Relaxed structures from a DFT study of CH3CHO adsorbed on Ni(111)

They can include metastable forms and reference structures, such as a clean host or a free molecule. Learned potentials proposed many of the starting structures, and made any amorphous part.

A slab (C2H4Ni64O, net moment 39.2 μB), relaxed in rev-vdW-DF2 with the first 32 atoms held:
71
Lattice="9.8909 0 0 -4.9455 8.5658 0 0 0 22.5" pbc="T T F"
Ni 0 0 6
Ni 2.473 0 6
Ni 4.946 0 6
Ni 7.418 0 6
Ni -1.236 2.141 6
Ni 1.236 2.141 6
Ni 3.709 2.141 6
Ni 6.182 2.141 6
Ni -2.473 4.283 6
Ni 0 4.283 6
Ni 2.473 4.283 6
Ni 4.946 4.283 6
Ni -3.709 6.424 6
Ni -1.236 6.424 6
Ni 1.236 6.424 6
Ni 3.709 6.424 6
Ni 0 1.428 8.019
Ni 2.473 1.428 8.019
Ni 4.946 1.428 8.019
Ni 7.418 1.428 8.019
Ni -1.236 3.569 8.019
Ni 1.236 3.569 8.019
Ni 3.709 3.569 8.019
Ni 6.182 3.569 8.019
Ni -2.473 5.71 8.019
Ni 0 5.71 8.019
Ni 2.473 5.71 8.019
Ni 4.946 5.71 8.019
Ni -3.709 7.852 8.019
Ni -1.236 7.852 8.019
Ni 1.236 7.852 8.019
Ni 3.709 7.852 8.019
Ni 1.241 0.709 10.024
Ni 3.712 0.707 10.023
Ni 6.182 0.712 10.023
Ni 8.662 0.712 10.023
Ni 0.009 2.854 10.023
Ni 2.477 2.858 10.031
Ni 4.946 2.854 10.023
Ni 7.423 2.856 10.03
Ni -1.229 4.998 10.026
Ni 1.25 4.997 10.044
Ni 3.704 4.996 10.044
Ni 6.183 4.997 10.027
Ni -2.469 7.136 10.028
Ni 2.478 7.132 10.04
Ni 0.024 7.124 10.064
Ni 4.929 7.123 10.064
Ni 0.013 0.018 12.024
Ni 2.476 -0.001 12.026
Ni 4.938 0.021 12.023
Ni 7.422 0.065 12
Ni 1.239 2.134 12.021
Ni 3.713 2.131 12.016
Ni -1.227 2.154 12.027
Ni 6.185 2.153 12.024
Ni -2.466 4.288 12.029
Ni -0.017 4.276 12.003
Ni 4.973 4.275 12.007
Ni -3.699 6.428 12.027
Ni -1.238 6.428 12.027
Ni 2.483 4.215 12.119
Ni 1.229 6.46 12.107
Ni 3.725 6.452 12.117
O 2.466 6.144 13.614
C 2.454 4.82 13.991
H 1.463 4.513 14.37
H 4.578 4.643 14.425
C 3.599 4.382 14.865
H 3.562 3.297 15.03
H 3.523 4.893 15.843

A slab (C2H4Ni64O, net moment 39.3 μB), relaxed in rev-vdW-DF2 with the first 32 atoms held:
71
Lattice="9.8909 0 0 -4.9455 8.5658 0 0 0 22.5" pbc="T T F"
Ni 0 0 6
Ni 2.473 0 6
Ni 4.946 0 6
Ni 7.418 0 6
Ni -1.236 2.141 6
Ni 1.236 2.141 6
Ni 3.709 2.141 6
Ni 6.182 2.141 6
Ni -2.473 4.283 6
Ni 0 4.283 6
Ni 2.473 4.283 6
Ni 4.946 4.283 6
Ni -3.709 6.424 6
Ni -1.236 6.424 6
Ni 1.236 6.424 6
Ni 3.709 6.424 6
Ni 0 1.428 8.019
Ni 2.473 1.428 8.019
Ni 4.946 1.428 8.019
Ni 7.418 1.428 8.019
Ni -1.236 3.569 8.019
Ni 1.236 3.569 8.019
Ni 3.709 3.569 8.019
Ni 6.182 3.569 8.019
Ni -2.473 5.71 8.019
Ni 0 5.71 8.019
Ni 2.473 5.71 8.019
Ni 4.946 5.71 8.019
Ni -3.709 7.852 8.019
Ni -1.236 7.852 8.019
Ni 1.236 7.852 8.019
Ni 3.709 7.852 8.019
Ni 1.238 0.709 10.03
Ni 3.715 0.708 10.023
Ni 8.654 0.712 10.026
Ni 0.001 2.856 10.022
Ni 2.475 2.856 10.023
Ni 4.953 2.855 10.04
Ni 7.416 2.86 10.044
Ni -1.237 4.991 10.031
Ni 1.244 4.997 10.024
Ni 6.189 4.985 10.045
Ni -2.468 7.131 10.023
Ni 0.007 7.136 10.023
Ni 2.477 7.135 10.028
Ni 4.948 7.131 10.026
Ni 6.187 0.735 10.063
Ni 3.734 4.982 10.065
Ni -1.214 2.122 12.004
Ni 1.226 2.134 12.026
Ni 3.654 2.107 12
Ni 0.01 4.282 12.02
Ni 2.453 4.278 12.024
Ni -3.713 6.443 12.005
Ni -1.226 6.425 12.018
Ni 1.239 6.421 12.026
Ni 3.705 6.423 12.027
Ni -0.01 8.543 12.023
Ni -2.479 8.553 12.025
Ni 2.477 8.555 12.027
Ni 4.943 8.56 12.028
Ni 6.162 2.108 12.107
Ni -2.412 4.312 12.122
Ni 4.918 4.272 12.117
O 5.813 3.336 13.615
C 6.968 3.982 13.994
H 7.725 3.274 14.376
H 6.069 5.916 14.428
C 6.778 5.193 14.869
H -2.153 5.699 15.038
H 6.369 4.873 15.845

A slab (C2H4Ni64O, net moment 39.3 μB), relaxed in rev-vdW-DF2 with the first 32 atoms held:
71
Lattice="9.8909 0 0 -4.9455 8.5658 0 0 0 22.5" pbc="T T F"
Ni 0 0 6
Ni 2.473 0 6
Ni 4.946 0 6
Ni 7.418 0 6
Ni -1.236 2.141 6
Ni 1.236 2.141 6
Ni 3.709 2.141 6
Ni 6.182 2.141 6
Ni -2.473 4.283 6
Ni 0 4.283 6
Ni 2.473 4.283 6
Ni 4.946 4.283 6
Ni -3.709 6.424 6
Ni -1.236 6.424 6
Ni 1.236 6.424 6
Ni 3.709 6.424 6
Ni 0 1.428 8.019
Ni 2.473 1.428 8.019
Ni 4.946 1.428 8.019
Ni 7.418 1.428 8.019
Ni -1.236 3.569 8.019
Ni 1.236 3.569 8.019
Ni 3.709 3.569 8.019
Ni 6.182 3.569 8.019
Ni -2.473 5.71 8.019
Ni 0 5.71 8.019
Ni 2.473 5.71 8.019
Ni 4.946 5.71 8.019
Ni -3.709 7.852 8.019
Ni -1.236 7.852 8.019
Ni 1.236 7.852 8.019
Ni 3.709 7.852 8.019
Ni 1.247 0.708 10.02
Ni 6.183 0.707 10.034
Ni 8.658 0.706 10.021
Ni 7.426 2.849 10.022
Ni 0.008 2.856 10.021
Ni 2.477 2.852 10.024
Ni 4.949 2.852 10.027
Ni -1.233 4.999 10.034
Ni 3.712 4.994 10.025
Ni 6.186 4.993 10.028
Ni -2.461 7.129 10.041
Ni 0 7.138 10.046
Ni 2.462 7.127 10.044
Ni 4.949 7.135 10.025
Ni 3.73 0.703 10.057
Ni 1.24 5.018 10.061
Ni 2.453 0.006 12.013
Ni 7.474 0.02 12.002
Ni -1.228 2.133 12.021
Ni 1.243 2.13 12.022
Ni 3.707 2.151 12.027
Ni 6.19 2.155 12.016
Ni 0 4.227 12.013
Ni 2.488 4.267 12.02
Ni 4.944 4.278 12.031
Ni 7.402 4.25 12.02
Ni 3.722 6.41 12.016
Ni 6.165 6.412 12.023
Ni -4.933 8.56 12.023
Ni 4.941 0.042 12.091
Ni -1.27 6.369 12.084
Ni 1.228 6.404 12.144
O 0.637 7.59 13.675
C -0.093 6.461 13.776
H -1.247 6.665 13.795
H -0.261 4.558 14.777
H 1.368 5.303 14.87
C 0.288 5.505 14.879
H 0.027 5.96 15.851

A slab (C2H4Ni64O, net moment 39.2 μB), relaxed in rev-vdW-DF2 with the first 32 atoms held:
71
Lattice="9.8909 0 0 -4.9455 8.5658 0 0 0 22.5" pbc="T T F"
Ni 0 0 6
Ni 2.473 0 6
Ni 4.946 0 6
Ni 7.418 0 6
Ni -1.236 2.141 6
Ni 1.236 2.141 6
Ni 3.709 2.141 6
Ni 6.182 2.141 6
Ni -2.473 4.283 6
Ni 0 4.283 6
Ni 2.473 4.283 6
Ni 4.946 4.283 6
Ni -3.709 6.424 6
Ni -1.236 6.424 6
Ni 1.236 6.424 6
Ni 3.709 6.424 6
Ni 0 1.428 8.019
Ni 2.473 1.428 8.019
Ni 4.946 1.428 8.019
Ni 7.418 1.428 8.019
Ni -1.236 3.569 8.019
Ni 1.236 3.569 8.019
Ni 3.709 3.569 8.019
Ni 6.182 3.569 8.019
Ni -2.473 5.71 8.019
Ni 0 5.71 8.019
Ni 2.473 5.71 8.019
Ni 4.946 5.71 8.019
Ni -3.709 7.852 8.019
Ni -1.236 7.852 8.019
Ni 1.236 7.852 8.019
Ni 3.709 7.852 8.019
Ni 1.253 0.703 10.05
Ni 3.711 0.711 10.047
Ni 6.171 0.707 10.041
Ni 8.658 0.71 10.03
Ni 0.01 2.847 10.022
Ni 4.94 2.847 10.043
Ni 7.417 2.848 10.027
Ni -1.233 4.992 10.018
Ni 1.238 4.991 10.024
Ni 3.712 4.995 10.026
Ni 6.188 4.993 10.025
Ni -2.468 7.143 10.037
Ni 0.002 7.145 10.033
Ni 2.474 7.137 10.026
Ni 4.95 7.136 10.029
Ni 2.491 2.845 10.052
Ni -1.234 2.137 12.026
Ni 6.212 2.149 12.018
Ni 1.211 2.156 12.011
Ni -2.468 4.277 12.024
Ni 0 4.276 12.021
Ni 2.464 4.308 12.02
Ni 4.957 4.311 12.015
Ni -1.228 6.373 12
Ni 1.241 6.422 12.019
Ni 3.707 6.43 12.028
Ni 6.176 6.411 12.022
Ni 2.469 8.559 12.022
Ni 4.934 8.561 12.027
Ni 3.72 2.2 12.112
Ni -2.474 8.538 12.1
Ni -0.027 8.538 12.111
H 2.531 0.065 13.777
C 3.712 0.282 13.79
O 3.988 1.575 13.879
H -0.928 6.912 14.717
C -0.631 7.96 14.864
H 0.467 8.031 14.86
H -0.995 8.307 15.847

A slab (C2H4Ni64O, net moment 39.2 μB), relaxed in rev-vdW-DF2 with the first 32 atoms held:
71
Lattice="9.8909 0 0 -4.9455 8.5658 0 0 0 22.5" pbc="T T F"
Ni 0 0 6
Ni 2.473 0 6
Ni 4.946 0 6
Ni 7.418 0 6
Ni -1.236 2.141 6
Ni 1.236 2.141 6
Ni 3.709 2.141 6
Ni 6.182 2.141 6
Ni -2.473 4.283 6
Ni 0 4.283 6
Ni 2.473 4.283 6
Ni 4.946 4.283 6
Ni -3.709 6.424 6
Ni -1.236 6.424 6
Ni 1.236 6.424 6
Ni 3.709 6.424 6
Ni 0 1.428 8.019
Ni 2.473 1.428 8.019
Ni 4.946 1.428 8.019
Ni 7.418 1.428 8.019
Ni -1.236 3.569 8.019
Ni 1.236 3.569 8.019
Ni 3.709 3.569 8.019
Ni 6.182 3.569 8.019
Ni -2.473 5.71 8.019
Ni 0 5.71 8.019
Ni 2.473 5.71 8.019
Ni 4.946 5.71 8.019
Ni -3.709 7.852 8.019
Ni -1.236 7.852 8.019
Ni 1.236 7.852 8.019
Ni 3.709 7.852 8.019
Ni 1.243 0.719 10.034
Ni 6.186 0.712 10.028
Ni 8.66 0.712 10.027
Ni 2.471 2.849 10.043
Ni 4.94 2.848 10.043
Ni 0.01 2.85 10.034
Ni 7.423 2.854 10.027
Ni -1.227 4.995 10.021
Ni 3.705 4.988 10.042
Ni 6.186 4.994 10.019
Ni -2.466 7.141 10.023
Ni 0.005 7.136 10.03
Ni 2.477 7.135 10.029
Ni 4.952 7.135 10.027
Ni 3.714 0.731 10.053
Ni 1.257 4.985 10.055
Ni 6.197 2.133 12.023
Ni 8.642 2.133 12.024
Ni -2.463 4.283 12.023
Ni -0.022 4.287 12.007
Ni 4.999 4.306 12
Ni -3.701 6.423 12.022
Ni -1.231 6.42 12.026
Ni 1.238 6.426 12.027
Ni 3.714 6.432 12.021
Ni -2.474 8.537 12.01
Ni 4.935 8.548 12.022
Ni 0.009 8.559 12.025
Ni 2.473 8.56 12.03
Ni 1.178 2.097 12.127
Ni 3.717 2.139 12.115
Ni 2.478 4.284 12.104
O 2.898 3.103 13.633
C 1.745 2.438 13.988
H 2.653 0.507 14.427
H 0.974 3.135 14.366
C 1.94 1.228 14.865
H 0.982 0.718 15.034
H 2.346 1.552 15.841
